DFT results

[DFT-LDA] ScZnInO4 in R3m, #160, +1.5% shear strain between [0001] and [1-100]: average electron effective mass = 0.26 mₑ
[GW (G0W0 from PBE)] zinc-blende aluminum monophosphide: computed smallest direct gap = 4.221 eV [measured: smallest direct gap 3.6 eV (cubic, 4.2 K, at Γ point)]
[GFN1-xTB (tight binding)] nevskite (bismuth monoselenide), +1.5% biaxial strain in the (0001) plane: energy difference ΔE with respect to the unstrained lattice = 2.654 meV/atom, mean in-plane stress σ_∥ (positive = tensile) = 1.052 GPa
[PET-OMat-S (machine-learned potential)] HfTiS4 in I-4m2, #119: E_form = -1.29 eV/atom
[SevenNet-l3i5 (machine-learned potential)] CoB (cobalt monoboride) in Pnma, #62, -3.6% uniaxial strain along [100]: energy difference ΔE with respect to the unstrained lattice = 7.568 meV/atom, longitudinal stress in uniaxial tension (+) or compression (−) = -8.783 GPa
[PBE+D3(BJ)] NbMo3S8 in Imm2, #44, +2.4% biaxial strain in the (010) plane, other dimensions held (remark: doubtful): electronic density of states near the Fermi level (within about 0.4 eV) = 0.234 states/eV per atom
[GFN1-xTB (tight binding)] SnGe5C2 in P3m1: cell volume per atom = 20.1 Å³ per atom
[DFT (PBEsol)] Al3GaN4 in Pm-3m, #221: ρ = 4.999 g/cm^3, average nearest-neighbor distance = 2.047 Å, lattice parameter a = 4.095 Å, Al-site bond length averaged over the 6 nearest neighbours = 2.047 Å
[DFT (PBEsol)] TiMnCo in Imma, #74: ρ = 7.469 g/cm^3, average nearest-neighbor distance = 2.424 Å, lattice parameter a = 4.503 Å, unit cell dimension b = 4.746 Å, lattice constant c = 6.730 Å, Ti-site bond length averaged over the 16 nearest neighbours = 2.769 Å
[hybrid DFT (HSE06)] NaFeO2 in C2/m: computed band gap = 2.91 eV
[SevenNet-l3i5 (machine-learned potential)] ZnLa2TiO6 in R-3, #148: E_form = -2.97 eV/atom
[DFT (PBEsol)] Fe4AsP in P4mm, #99, -2.4% biaxial strain in the (001) plane: computed band gap = 0.00 eV